Q: What does transition-state theory on r2SCAN+rVV10 give for the reaction O-H* + Hf(NMe2)4 → O-Hf(NMe2)3* + HNMe2 (Hf(NMe2)4 = tetrakis(dimethylamido)hafnium) at a full inhibitor layer of bis(dimethylamino)dimethylsilane (bound by SiMe2(NMe2)2 + H* → SiC4H12N* + C2H7N; 1.4 per nm²) on Cu2O(100) with 5.6 bridging OH/nm² (model of native copper oxide) (cell footprint 1.43 nm², gas pressure set to 10 Pa) (remark: not checked against measurements; an unconfirmed saddle; with estimated vibrations)?
A: The lg(r_net / s⁻¹) per site, competing pathways excluded, T = 150 °C is 0.7, the lg(r_net / s⁻¹) per site, competing pathways excluded, T = 250 °C is -0.4 and the lg(r_net / s⁻¹) per site, competing pathways excluded, T = 350 °C is -1.2.

Q: What does r2SCAN give for Cl at the coincidence-site-lattice interface Ir(111)/bcc Ta(110) (interfacial solute density of one atom per 0.77 nm², 6:5 surface cells in coincidence at 19.5°, tantalum layer strained by 0.8% and -1.3%) (remark: this method missed its lab check; an idealized interface, with no sites tried inside the Ta; the conductor would break within itself first)?
A: The ΔW_sep per solute atom (Rice-Wang), solute on the Ta fracture surface, negative for embrittlement is -5.89 eV and the W_sep(segregated) − W_sep(clean), solute on the Ta free surface is -1.23 J m-2.

Q: What does ωB97M-V//ωB97X-D3(BJ) give for gaseous AsCl2(NHMe) (name: dichloro(methylamino)arsine) (remark: not checked against measurements; the ion is at best metastable)?
A: The first adiabatic ionization energy is 8.96 eV.

Task: estimate the r2SCAN ΔSCF on HSE06 geometries result for an added O atom (bonded to 1 H at 0.96 Å and 1 Si at 1.64 Å with an angle of 121°; 0.3 Å into the amorphous SiO2 from the Si/SiO2 interface at the channel's upper face) at a Si dangling bond (backed by two Si and one O) with added OH (charge 0; 0.2 Å into the amorphous SiO2 from the Si/SiO2 interface at the channel's upper face) in a stack of HfO2/SiO2/(001) Si heterostructure (remark: atoms' shifts narrowly missed their lab check; one small model of the interface).
Answer: O 1s core-electron binding energy (CEBE) minus its mean inside the amorphous SiO2 on the channel's top face without the defect -0.56 eV

Task: estimate the r2SCAN+rVV10//rev-vdW-DF2 result for the reaction SiF* → F* + Si* on Si/Ti-terminated Ti5Si3(0001) (remark: not checked against measurements; run without spin, with rev-vdW-DF2's change with spin added; the program warned about an electronic state).
Answer: reaction energy E_rxn, non-interacting separate adsorbates -1.33 eV

Task: estimate the DLPNO-CCSD(T)/CBS//B3LYP-D4 plus ωB97M-V/SMD solvation result for the aqueous cleavage of the Si-H bond of Si(OSiH3)(SiH3)(OH)-H (a cluster model of silicon with oxygen) by water (+3 explicit H2O, pure H2O, associative) (remark: this method missed its lab check).
Answer: overall free-energy barrier ΔG‡ (25 °C, largest climb from the reactants or any earlier minimum) 103.4 kJ/mol and lg(k/s⁻¹) per bond from Eyring theory in pure H2O at 25 °C -5.3

Task: estimate the scalar-relativistic r2SCAN result for an isolated neutral Fe–Rh atom pair (lowest-lying state found, taken as positive with the positive pole at Rh).
Answer: dipole moment μ at an interatomic distance of 2 Å 0.03 D

Q: What does ωB97M-V//ωB97X-D3(BJ) give for the gas-phase dissociative electron attachment e⁻ + HfMe(NMe2) → Hf(NMe2) + CH3⁻ (remark: not checked against measurements; the spin-orbit correction may lower a closed shell slightly too much)?
A: The 0 K thermochemical threshold energy is 2.97 eV.

Task: estimate the LAK on r2SCAN geometries result for an O atom (bonded to 1 In and 2 Ga; 3.62 Å from the defect) at an O vacancy holding one H (charge -1; as H on metal; the missing O was bonded to 2 In and 1 Zn; nearest metals In at 2.0 Å, In at 2.1 Å, Zn at 2.7 Å, Zn at 3.5 Å and In at 3.6 Å) in low-density amorphous InGaZnO4 (5.53 g/cm³) (remark: such values missed their lab check; a learned potential made the glass; it may ionize in a larger cell; metals trap two of the electrons, and in HSE06 such forms are almost never as stable as charge +1).
Answer: nuclear quadrupole coupling constant C_Q of ¹⁷O 5.12 MHz

Q: What does r2SCAN+rVV10 give for the etch step (*O)2SiF2 + HF(g) → (*O)SiF3 + *OH (HF breaking the Si-O back bond; once the site has reacted with 1 HF) on a-SiO2 with 4.1 OH/nm² (site with one Si atom initially bonded to two F (1.57, 1.57 Å) and two O (1.61, 1.61 Å), 1.45 nm² surface cell) (remark: one patch of a glass that a learned potential made; one site of one small amorphous model; the surface is metastable, as it has a lower form)?
A: The silicon-fluorine distance in the transition-state geometry, for the bond that forms is 1.90 Å, the oxygen-hydrogen distance in the transition-state geometry, for the bond that forms is 1.17 Å, the fluorine-hydrogen distance in the transition-state geometry, for the bond that breaks is 1.20 Å, the silicon-oxygen distance in the transition-state geometry, for the bond that breaks is 1.77 Å and the lower bound on the imaginary frequency of the transition state is 692 1/cm.

Q: What does binary-encounter-Bethe (BEB) theory on Hartree-Fock orbitals with an ωB97M-V threshold give for gaseous HSCH2CH2SH (name: 1,2-ethanedithiol) (remark: not checked against measurements)?
A: The 70 eV total electron ionisation (EI) cross-section is 13.0 Å², the 100 eV total electron ionisation (EI) cross-section is 12.3 Å², the 200 eV total electron ionisation (EI) cross-section is 9.44 Å², the 500 eV total electron ionisation (EI) cross-section is 5.37 Å² and the 1000 eV total electron ionisation (EI) cross-section is 3.21 Å².

Task: estimate the PBE0-D3(BJ)/SMD//B3LYP-D4 result for aqueous acid attack by H3O⁺ on cluster-modeled SiO2 (SiF3-OSi(OH)2F) with hydrolytic Si-O bond rupture (plus 3 explicit H2O, etchant conc. 1 M, proceeding associatively on a path other than the lowest found) (remark: this method missed its lab check; probably too high, as the hydronium must stay beside the bond).
Answer: overall free-energy barrier ΔG‡ (25 °C, largest climb from the reactants or any earlier minimum) 73.2 kJ/mol

Task: estimate the r2SCAN+rVV10//rev-vdW-DF2 result for W(110) slab with a CH3C adsorbate layer (surface cell area 1.14 nm²).
Answer: average formation energy per adsorbate with respect to CH4 and H2 gases, 0.9 adsorbates/nm² 0.41 eV, average formation energy per adsorbate with respect to CH4 and H2 gases, 3.5 adsorbates/nm² 0.38 eV, average formation energy per adsorbate with respect to CH4 and H2 gases, 5.3 adsorbates/nm² 0.65 eV, average formation energy per adsorbate with respect to CH4 and H2 gases, 7.0 adsorbates/nm² 0.74 eV, average formation energy per adsorbate with respect to CH4 and H2 gases, 8.8 adsorbates/nm² 0.98 eV and average formation energy per adsorbate with respect to CH4 and H2 gases, 9.7 adsorbates/nm² 1.14 eV

Task: estimate the r2SCAN result for the P_Si defect in HfSiO4 (#141) (lowest-energy structure taken separately for each charge) (remark: not checked against measurements).
Answer: defect relaxation volume in charge state -1 at EF = E_VBM 4.9 Å^3, relaxation volume of the defect with charge -1, electron chemical potential at the CBM 0.9 Å^3, strain derivative of the defect formation energy, dE_f/dε, for biaxial tension in the (001) plane, q = -1, EF at the VBM -19 meV/%, rate of change of the formation energy with uniaxial-stress tensile strain along [100], q = -1, Fermi energy at the valence band edge, lowest value over orientations -14 meV/% and maximum strain derivative of the defect formation energy over orientations, uniaxial tension along [100], charge state -1, Fermi level at the VBM -4 meV/%

Q: What does HSE06//r2SCAN+rVV10 give for the reaction OH(surface) + HCl(g) → Cl(surface) + H2O(g) on alpha-Al2O3 (0001) bearing 15.3 bridging OH per nm², with 5.1 OH per nm² replaced by Cl (1.37 nm² surface cell) (remark: not checked against measurements; a rebuilt layer, which a real surface needn't reach)?
A: The mean energy change of the reaction on going from zero to this coverage is 0.24 eV and the average reaction energy from 0.7 per nm² to this coverage is 0.23 eV.

Q: What does r2SCAN with HSE06 band edges give for interstitial K in diamond cubic Si (Fd-3m) (remark: a lower state may be missing)?
A: The maximum stable charge state, q_max is 1 e and the q_min (lowest stable charge state) is 0.00 e.

Q: What does r2SCAN-D4//rev-vdW-DF2 give for Zr(BH4)4 in the solid state (molecular solid, space group: P-43m, formula units per primitive cell: 1) (remark: the same calculation in rev-vdW-DF2 missed its lab check on differences between like compounds; the crystal has an imaginary mode)?
A: The static energy of sublimation ΔE_sub, phonons and molecular vibrations excluded is 45.1 kJ/mol, the latent heat of sublimation at 298 K is 40.9 kJ/mol and the dispersion component (D4) of the static energy of sublimation is 32.7 kJ/mol.

Task: estimate the binary-encounter-Bethe (BEB) theory on Hartree-Fock orbitals with an ωB97M-V threshold result for gaseous HfMeCl (name: chloro(methyl)hafnium) (remark: not checked against measurements; Hartree-Fock's electronic state may differ from DFT's).
Answer: 50 eV total electron ionisation (EI) cross-section 11.3 Å², 70 eV total electron ionisation (EI) cross-section 11.4 Å², 100 eV total electron ionisation (EI) cross-section 10.8 Å², 200 eV total electron ionisation (EI) cross-section 8.23 Å², 500 eV total electron ionisation (EI) cross-section 4.70 Å² and 1000 eV total electron ionisation (EI) cross-section 2.82 Å²

Task: estimate the r2SCAN ΔSCF result for Ta on Hf's site in HfZrO4 (Pc) (polar orthorhombic phase, Hf and Zr in alternate (001) planes, charge +1, atom: Hf with 7 O at 2.03 to 2.24 Å, 3.8 Å from the defect) (remark: such values missed their lab check, which had only other elements; the frozen core may make Hf's shifts 10 to 20% too large).
Answer: Hf 4f BE shift vs. pristine crystal 0.19 eV, initial-state contribution to the Hf 4f core-level shift relative to the perfect crystal 0.19 eV and ΔEB(Hf 4f) due to final-state effects (vs. the pristine host) 0.00 eV

Task: estimate the HISS result for a near-interface O vacancy with both H and F added, for a-Al2O3 on a-InGaZnO4 (distance from interface 1 into the amorphous InGaZnO4: 2.4 Å) (remark: one site in one model; shallow levels aren't counted).
Answer: only stable charge state within the gap of amorphous InGaZnO4 2 e

Q: What does r2SCAN give for Se on N's site in Si2ON2 (Cmc21)?
A: The nearest-neighbour Se–Si distance, charge state +1 is 2.20 Å, the distance of the Se atom from the lattice site, charge +1 is 0.93 Å, the nearest-neighbour Se–Si distance, charge state -1 is 2.17 Å, the distance of the Se atom from the lattice site, charge -1 is 2.21 Å, the nearest-neighbour Se–Si distance, charge state -3 is 2.44 Å and the distance of the Se atom from the lattice site, charge -3 is 2.22 Å.

Task: estimate the scalar-relativistic r2SCAN result for an isolated neutral Al–Kr atom pair (lowest electronic state identified).
Answer: HOMO energy at 0.5 Å -2.17 eV, HOMO energy at 0.6 Å -2.72 eV, HOMO energy at 0.7 Å -3.28 eV, HOMO energy at 0.8 Å -2.59 eV, HOMO energy at 0.9 Å -2.65 eV and HOMO energy at 1 Å -2.50 eV

Q: What does LAK on r2SCAN geometries give for an O atom (bonded to 2 In and 2 Ga; 2.77 Å from the defect) at an O vacancy holding one H (charge -1; as H on metal; the missing O was bonded to 3 In and 1 Zn; nearest metals Ga at 1.7 Å, In at 1.7 Å, In at 2.5 Å, In at 2.9 Å and Zn at 3.2 Å) in non-crystalline In–Ga–Zn oxide with [In]:[Ga]:[Zn] = 4:1:1 (remark: such values missed their lab check; a learned potential made the glass; metals trap two of the electrons, and in HSE06 such forms are almost never as stable as charge +1)?
A: The nuclear quadrupole coupling constant C_Q of ¹⁷O is 2.64 MHz.

Task: estimate the HSE06 on r2SCAN geometries result for shear displacement of 1/2[1-10] across the (111) slip plane in AlSb (#216) (shuffle set, n = 10×10²⁰ cm⁻³) (remark: not checked against measurements).
Answer: unstable stacking fault energy γ_usf with in-plane relaxation also allowed 632 mJ/m²

Q: What does r2SCAN give for boron solute at the Σ7 CSL symmetric tilt boundary (321)[-111] in fcc rhodium (one solute per 0.81 nm² of boundary area) (remark: this method missed its lab check)?
A: The min E_seg vs. interstitial solute in bulk Rh (E_seg < 0: segregation favored) is -1.07 eV.

Task: estimate the harmonic transition-state theory on rev-vdW-DF2 result for the surface reaction CH3CH(CH3)OH_ads → CH3C(CH3)OH_ads + H_ads on single-crystal Ni(111) (remark: this method missed its lab check on barriers).
Answer: base-10 logarithm of the forward reaction rate constant in s⁻¹ at 200 °C 5.2, base-10 logarithm of the forward reaction rate constant in s⁻¹ at 300 °C 6.6, base-10 logarithm of the forward reaction rate constant in s⁻¹ at 400 °C 7.6, log10 kb (s⁻¹ per site, unit coverages) at 300 °C 7.5 and log10 of the probability of reaction per surface impingement from the gas at 300 °C -4.0

Task: estimate the r2SCAN result for a Ga atom (bonded to 5 O; 3.47 Å from the defect) at an O vacancy holding two H (charge 0; as two H on metals; the missing O was bonded to 1 In and 2 Ga; nearest metals Ga at 1.9 Å, In at 2.4 Å, In at 3.1 Å, Ga at 3.3 Å and Ga at 3.4 Å) in amorphous In-Ga-O with In:Ga = 1:2 (remark: such values missed their lab check; a learned potential made the glass; includes a lasting rearrangement of the glass; the sign means little, as η is near 1).
Answer: nuclear quadrupole coupling constant C_Q of ⁷¹Ga 10.8 MHz and asymmetry parameter η of the electric field gradient tensor 0.99

Task: estimate the harmonic transition-state theory on RPBE//rev-vdW-DF2 result for MoI4* → MoI3* + I* on the Si-terminated tetragonal MoSi2(112) surface (remark: it probably has a faster way to split; no saddle, as the path falls straight to the products; further bonds break past the saddle).
Answer: base-10 logarithm of the forward reaction rate constant in s⁻¹ at 200 °C 11.5, base-10 logarithm of the forward reaction rate constant in s⁻¹ at 300 °C 11.6, base-10 logarithm of the forward reaction rate constant in s⁻¹ at 400 °C 11.7, log10 kb (s⁻¹ per site, unit coverages) at 300 °C -6.9 and log10 of the probability of reaction per surface impingement from the gas at 300 °C 0.0

Task: estimate the r2SCAN result for Al-substituted m-phase Hf0.5Zr0.5O2 (P21/c) with an Al cation fraction of 6.25% and a compensating O-vacancy fraction of 1.56% (εxx = εyy = -2% referred to the polar phase's (111) plane, this phase's own lowest-energy orientation, one SQS realization, Hf15Zr15Al2O63) (remark: not checked against measurements; the monoclinic phase is strongly distorted).
Answer: calculated Eg (counting any defect levels) 4.46 eV

Task: estimate the B2GP-PLYP-D3(BJ)//ωB97X-D3(BJ) result for the gas-phase dissociative ionization e⁻ + SnMe3(NEt2) → SnMe2(NEt2) + CH3⁺ + 2 e⁻ (remark: not checked against measurements).
Answer: 0 K thermochemical threshold energy 12.53 eV

Task: estimate the r2SCAN+rVV10 result for rs-Ga0.75Sc0.25N with 33.3 cation% Al (fully relaxed Ga20Al16Sc12N48 supercell, one special quasi-random structure).
Answer: volume per cation 19.03 Å^3

Q: What does HSE06 give for CO substituting for N in freestanding monolayer h-BN (remark: the conduction band edge is a weakly bound state; such values missed their lab check)?
A: The transition level ε(+1/0) measured down from the CBM is 5.51 eV and the transition level ε(0/−1) measured down from the CBM is 2.44 eV.